Calculated properties

Q: What does r2SCAN molecular dynamics give for one impact of a neutral 50 eV Kr atom on (100)-oriented Si0.5Ge0.5 (2×1 surface reconstruction, termination of 1 Cl/dimer atom) (incident along the normal, on a line that passes 0.53 Å from Cl 2.0 Å above the top and 1.22 Å from Ge at the top, slab at 0 K) (remark: not checked against measurements; the slab is thin for this impact; one trajectory, not a mean)?
A: The reflected Kr kinetic energy is 2.06 eV, the energy ratio E1/E0 of the scattered Kr projectile is 4.1 %, the off-normal exit angle of the reflected Kr projectile is 25 ° and the deflection angle of the reflected Kr from its incoming direction is 155 °.